Simulation summary

DFT (r2SCAN) run on NaGaNpO5 (space group C2/c) finished: convex hull distance ΔE_hull = 67 meV per atom, atomization energy per atom = 5.35 eV atom⁻¹, density = 5.96 g/cm^3, formation energy per atom including spin-orbit coupling = -2.576 eV atom⁻¹